Computed values

Compound	Case	Functional	Remark	Charge state stable throughout the band gap of Si₀.₇₅Ge₀.₂₅ [e]
B on Si's site near the interface of SiO2 on Si0.75Ge0.25(001) strained to Si	3.5 Å into the Si0.75Ge0.25 from interface 1	TASK	one site in one model; shallow levels aren't counted	-1